First-principles data

* Ta(HCl)(NH2) adsorbed on N-terminated ε-TaN(10-11): rev-vdW-DF2 (remark: some starts fell apart, so it may be short-lived) closest Ta(ads)–N(surf) contact 2.00 Å, shortest Ta_ads–Ta_surf distance 2.82 Å, closest N(ads)–Ta(surf) contact 2.41 Å, r(Ta–Cl) within the adsorbate 2.60 Å, r(Cl–H) within the adsorbate 1.33 Å, r(Ta–N) within the adsorbate 2.09 Å